First-principles data

| formula | system | theory | remark | ³¹P isotropic hyperfine interaction a_iso [MHz] | dipolar ³¹P hyperfine coupling T (A∥ = A_iso + 2T) [MHz] |
|---|---|---|---|---|---|
| zinc-blende indium monophosphide | P monovacancy (VP), charge +2, spin 1/2, about C3v symmetry, nucleus: P with 4 In at 2.51 to 2.59 Å, 5.05 Å from the atom with the most spin, mean of 3 alike | PBEsol on HSE06 geometries | this charge is never the stable one; the isotropic part lacks core polarization; in a test radical the isotropic part was over 25% off the all-electron value | 2.11 | 5.38 |
| 4H-carborundum | P replacing Si paired with the C self-interstitial (P_Si–C_i), 4H polytype, charge +1, spin 1, on the hexagonal site of Si, about Cs symmetry, nucleus: P with 4 C at 1.70 to 1.82 Å, part of the defect, 2.61 Å from the atom with the most spin | HSE06 | the isotropic part lacks core polarization | 158 | 10.1 |